compound & symmetry & case & method & remark & result \\
\hline
WC-type NbN & - & Nb-site Zr, 1 in 18 & PBEsol & - & substitution energy -0.3 eV \\
Ta3Fe & Fm-3m & Ta-site vanadium (next to 4 Fe and 4 Ta), 1 in 24 & PBE+rVV10L & - & density of states within about 0.4 eV of the Fermi level 0.811 states/eV per atom \\
Al2PAs & P-4m2 & - & PBE & - & lattice constant a 3.978 Å; lattice constant c 11.23 Å \\
As2Se3 & C2/m & sheet, 1 layer & PBE+D3(BJ) & - & cleavage energy 0.5 J/m2 \\
VTaC2 & R-3m & Ta-site Ti, 1 in 7 & PBE & - & density of states within about 0.4 eV of the Fermi level 0.432 states/eV per atom \\
Sn3Ge & I-42d & - & GFN1-xTB (tight binding) & - & volume 21 Å³/atom \\
epsilon-FeSi & P213 & (001) surface, 20.0 Å film & PBE & doubtful & surface energy 2.4 J/m2 \\
(1 0 0) FeCoPd surface & I4mm & 7.0 Å film & EAM (force field) & - & surface energy 1.9 J/m2 \\
(0 1 0) Ir2Se3 surface & Pbcn & 6.3 Å film & PBE & doubtful: it includes the strain energy of another functional's geometry & surface energy 1.0 J/m2 \\
CdZn4SSe4 & Cm & Zn-site Sb (site 1 of 4), 1 in 12 & PBEsol & - & lattice constant a 7.010 Å; lattice constant b 4.047 Å; lattice constant c 16.71 Å; mean distance from the doped site to its 4 nearest neighbours 2.802 Å; change in volume per atom 2.774 % \\
diamond cubic Si & Fd-3m & (001) surface, 10.9 Å film, hydrogen-capped & PBEsol & - & ionization potential 5.0 eV \\
InGa3Se4 & Cm & - & r2SCAN+D3(BJ) & - & electron effective mass 0.14 m_e \\
IrO2 & P42/mnm & (100) surface, 6.7 Å film & PBEsol & - & mean distance to the nearest neighbour 1.947 Å; distance between the film's outermost nuclei 6.487 Å; shortest distance between two atoms 1.944 Å \\
(1 1 1) cuprite-type Ag2O surface & - & 5.4 Å film & BLYP & - & ionization potential 5.1 eV \\
Sc2AlInO6 & Cm & - & MACE-MPA-0 (machine-learned potential) & - & elastic Debye temperature 503.2 K \\
ZrTe2 & P-3m1 & neutral Zr vacancy, 27-atom cell, Te-rich & PBE+D3(BJ) & - & formation energy 1.7 eV \\
Ni2CuSn & Ama2 & (100) surface, 8.6 Å film & PBE & - & mean distance to the nearest neighbour 2.558 Å; distance between the film's outermost nuclei 6.879 Å; shortest distance between two atoms 2.508 Å \\
Zr2Ti3Nb & P-6m2 & - & LAK & - & density of states within about 0.4 eV of the Fermi level 1.047 states/eV per atom \\
MgCdZnCuO4 & Pm & - & PBEsol & - & formation energy -1.3 eV/atom \\
Janus SnSSe & P3m1 & sheet, 1 layer & PBE+D3(BJ) & - & cleavage energy 0.3 J/m2 \\
CdZn5S5Se & P3m1 & neutral S vacancy (site 1 of 5), 36-atom cell & PBE & - & mean outward shift of the defect site's first shell of neighbours -0.056 Å; largest shift of a host atom 0.744 Å \\
MgAl2 & P-3m1 & neutral Mg vacancy, 24-atom cell & PBEsol & - & density of states within about 0.4 eV of the Fermi level 0.431 states/eV per atom \\
InGa2As3 & Cmc21 & - & PET-OMAD-S (machine-learned potential) & - & formation energy -0.3 eV/atom \\
W2MoGe2Si4 & Cm & - & PBEsol & - & lattice constant a 8.564 Å; lattice constant b 3.232 Å; lattice constant c 9.719 Å \\